First-principles data

1. monoclinic Zr₆Ru₅Pd (C2/m, monoclinic): GGA-PBEsol N(E) within ~0.4 eV of EF 0.580 states/eV per atom
2. InGaTe2 (P-3m1), sheet, 1 layer: r2SCAN+D3(BJ) heat of formation -0.35 eV atom⁻¹
3. Sc4RhPt2Pd (R-3m), neutral Sc-on-Pd antisite, 32-atom cell: HSEsol N(E) within ~0.4 eV of EF 0.548 states/eV per atom
4. rhombohedral LaH₂Cl (R3̄m, rhombohedral): HISS calculated Eg^dir 3.966 eV, directional harmonic mean hole mass ⟨1/mh*⟩⁻¹ 0.417 m0